Simulation summary

crystal; symmetry; case; theory; remark; result
NiSi; No. 62; randomly distributed C_Si substitutional defects, concentration 12% on the silicon sublattice, 6.2 per 100 sites overall; DFT-PBEsol; -; DOS at EF 0.31 states/(eV atom)
Co; No. 225; suspended (111)-oriented film, 2.2 nm in thickness,, 11 ML thick; RPBE on rescaled PBEsol geometries; -; DOS at EF 1.19 states/(eV atom)
Mo₂N; No. 141; randomly distributed H_N substitutional defects, concentration 9% on the nitrogen sublattice, 3.1 per 100 sites overall; LDA on PBEsol geometries; "the perfect host distorts too; even the perfect host changes shape in PBEsol, so it may not keep this structure"; DOS at EF 0.56 states/(eV atom)
WSi2; I4/mmm; randomly placed Ge atoms on Si sites, 12.2 per 100 lattice sites, or 18% of the Si sites; DFT-PBEsol; -; DOS at EF 0.10 states/(eV atom)
Rh₂Si; No. 62; randomly distributed Si_Rh substitutional defects, concentration 9% on the rhodium sublattice, 6.2 per 100 sites overall; DFT-PBEsol; the perfect host distorts too; DOS at EF 0.53 states/(eV atom)
AlNi; No. 221; randomly distributed Ni_Al substitutional defects, concentration 12% on the aluminum sublattice, 6.1 per 100 sites overall; r2SCAN on PBEsol geometries; -; DOS at EF 0.50 states/(eV atom)
Ta; No. 229; suspended (110)-oriented film, 0.7 nm in thickness,, slab of 3 atomic layers, ordered N adlayer (6.5 atoms/nm²) on the top surface; PBEsol on rescaled r2SCAN geometries; -; density of states at the Fermi energy per conductor atom 1.14 states/(eV atom)
W; No. 229; randomly distributed P_W substitutional defects, defect-to-lattice-site ratio 3.0:100; LDA on PBEsol geometries; -; DOS at EF 0.47 states/(eV atom)
Al₂Cu; No. 140; freestanding NW (wire axis ∥ [110], D = 1.48 nm), 102 atoms per unit cell, composition Al₆₈Cu₃₄; RPBE on rescaled r2SCAN geometries; -; DOS at EF 0.472 states/(eV atom)
Rh; No. 225; suspended (100)-oriented film, 1.14 nm in thickness,, slab of 6 atomic layers, ordered O adlayer (6.9 atoms/nm²) on the top surface; PBEsol on rescaled r2SCAN geometries; -; density of states at the Fermi energy per conductor atom 1.46 states/(eV atom)
Al; No. 225; suspended (111)-oriented film, 0.69 nm in thickness,, slab of 3 atomic layers, ordered O adlayer (7.3 atoms/nm²) on the top surface; DFT-r2SCAN; -; density of states at the Fermi energy per conductor atom 0.370 states/(eV atom)
Cu; Fm-3m; randomly placed interstitial O atoms, 12.0 per 100 lattice sites; r2SCAN on PBEsol geometries; -; DOS at EF 0.27 states/(eV atom)